DFT results

compound & symmetry & functional & result & experiment \\
\hline
ordered BeSiAs1.5P0.5 & C2 & r²SCAN shifted to the HSE06 gap & refractive index at 589 nm (at 46° from c) 3.27; refractive index at 589 nm (along b) 3.29; refractive index at 589 nm (at 19° from a) 3.32 & - \\
C5H5CoN7O2 & P2_1/c & r²SCAN+rVV10 shifted to the HSE06 gap & refractive index at 589 nm (at 9° from a) 1.62; refractive index at 589 nm (nearly perpendicular to the ab plane) 1.97; refractive index at 589 nm (along b) 2.04 & - \\
K2Na4Fe2O5 & P4_2/mnm & r²SCAN+U shifted to the HSE06 gap & refractive index at 589 nm (across c) 1.85; refractive index at 589 nm (along c) 1.81 & - \\
AgPdAsO6 & P-31c & r²SCAN shifted to the HSE06 gap & refractive index at 589 nm (across c) 2.10; refractive index at 589 nm (along c) 1.23 & - \\
Sr3MnTa2O9 & P-3m1 & r²SCAN+U shifted to the HSE06 gap & refractive index at 589 nm (across c) 2.07; refractive index at 589 nm (along c) 2.06 & - \\
ordered Hf0.5Ti0.5O2 & I-4m2 & r²SCAN shifted to the HSE06 gap & refractive index at 589 nm (across c) 2.21; refractive index at 589 nm (along c) 2.12 & Hf0.5Ti0.5O2 (orthorhombic, Pbcn): refractive index = 2.2 (film, at 550 nm, annealed, XPS Hf:Ti 0.38:0.62) \\
Li4Sc3NpTe8 & R-3m & r²SCAN+rVV10 shifted to the HSE06 gap & refractive index at 589 nm (across c) 2.67; refractive index at 589 nm (along c) 3.09 & - \\
Na3ScAl2Se6 & C2/m & r²SCAN shifted to the HSE06 gap & refractive index at 589 nm (perpendicular to the ab plane) 2.46; refractive index at 589 nm (along a) 2.70; refractive index at 589 nm (along b) 2.70 & - \\
YbZrSi2O7 & C2 & r²SCAN shifted to the HSE06 gap & refractive index at 589 nm (perpendicular to the ab plane) 1.98; refractive index at 589 nm (along a) 2.91; refractive index at 589 nm (along b) 3.37 & - \\
Na3LiTeO5 & P-1 & r²SCAN shifted to the HSE06 gap & refractive index at 589 nm (at 6° from a) 1.69; refractive index at 589 nm (at 46° from c) 1.72; refractive index at 589 nm (at 49° from b) 1.74 & - \\
Mn3Cr(PO4)4 & Pm & r²SCAN+U shifted to the HSE06 gap & refractive index at 589 nm (at 20° from a) 1.86; refractive index at 589 nm (along b) 1.95; refractive index at 589 nm (at 21° from c) 2.01 & - \\
Rb2Hg(HF2)F4 & C2/m & r²SCAN shifted to the HSE06 gap & refractive index at 589 nm (along a) 1.48; refractive index at 589 nm (at 20° from b) 1.73; refractive index at 589 nm (at 39° from c) 1.75 & - \\
LiBaCeSe3 & Cmcm & r²SCAN+rVV10 shifted to the HSE06 gap & refractive index at 589 nm (along a) 2.29; refractive index at 589 nm (along b) 2.22; refractive index at 589 nm (along c) 2.25 & - \\
Rb3Pr2AcTe6 & C2/m & r²SCAN+rVV10 shifted to the HSE06 gap & refractive index at 589 nm (perpendicular to the ab plane) 2.53; refractive index at 589 nm (along b) 2.78; refractive index at 589 nm (along a) 2.78 & - \\
RbIn4I5 & I4/m & r²SCAN+rVV10 shifted to the HSE06 gap & refractive index at 589 nm (across c) 2.77; refractive index at 589 nm (along c) 2.93 & - \\
C14H14N4O3S & P2_1 & r²SCAN+rVV10 shifted to the HSE06 gap & refractive index at 589 nm (at 32° from c) 1.60; refractive index at 589 nm (at 39° from a) 1.93; refractive index at 589 nm (along b) 1.97 & - \\
Ga(IO3)3 & P6_3 & r²SCAN shifted to the HSE06 gap & refractive index at 589 nm (across c) 2.10; refractive index at 589 nm (along c) 1.95 & - \\
SrZnBiH & P3m1 & r²SCAN shifted to the HSE06 gap & refractive index at 589 nm (across c) 4.05; refractive index at 589 nm (along c) 3.35 & - \\
BaPbO2 & P21/c & r²SCAN shifted to the HSE06 gap & refractive index at 589 nm (along c) 2.36; refractive index at 589 nm (along b) 2.37; refractive index at 589 nm (along a) 2.39 & - \\
Sc2S3 & P-3m1 & r²SCAN+rVV10 shifted to the HSE06 gap & refractive index at 589 nm (across c) 2.84; refractive index at 589 nm (along c) 2.55 & - \\
SrYAgSe3 & Cmcm & r²SCAN+rVV10 shifted to the HSE06 gap & refractive index at 589 nm (along a) 2.81; refractive index at 589 nm (along b) 2.76; refractive index at 589 nm (along c) 2.78 & - \\
C21H16ClNO & P-1 & r²SCAN+rVV10 shifted to the HSE06 gap & refractive index at 589 nm (at 20° from a) 1.74; refractive index at 589 nm (at 38° from b) 1.92; refractive index at 589 nm (at 43° from c) 2.19 & - \\
OsSi2 & Cmce & r²SCAN shifted to the HSE06 gap & refractive index at 589 nm (along a) 4.46; refractive index at 589 nm (along b) 4.55; refractive index at 589 nm (along c) 4.51 & - \\
NaLiUCl6 & P-31c & r²SCAN+U shifted to the HSE06 gap & refractive index at 589 nm (across c) 1.76; refractive index at 589 nm (along c) 1.73 & - \\